Simulation summary

crystal	space group	case	functional	result
ZrHg2Sb	I-4m2, No. 119	-2.4% equibiaxial strain in (001)	r2SCAN	lattice constant a 4.204 Å; lattice constant c 9.898 Å; density 11.66 g/cm³; mean distance to the nearest neighbour 2.972 Å; shortest distance from Sb to its first shell of neighbours 2.972 Å; longest distance from Sb to its first shell of neighbours 3.247 Å
Sr2LuNbO6	C2/m, No. 12	-	r2SCAN	bulk modulus 155 GPa